compound & system & theory & remark & layer-averaged bond length for cation layer 1 (layer 1 outermost, both faces averaged) [Å] & layer-averaged bond length for cation layer 2 (layer 1 outermost, both faces averaged) [Å] & layer-averaged bond length for cation layer 3 (layer 1 outermost, both faces averaged) [Å] \\
\hline
vacuum-separated Hf$_{0.5}$Zr$_{0.5}$O$_{2}$ (111) slab containing 5 cation layers and constructed from the monoclinic structure (space group P21/c) & cations ordered in alternating Hf and Zr planes, 3 HCl per surface, in-plane cell area 49 Å² & r²SCAN+rVV10 & not checked against measurements & 2.172 & 2.130 & 2.132 \\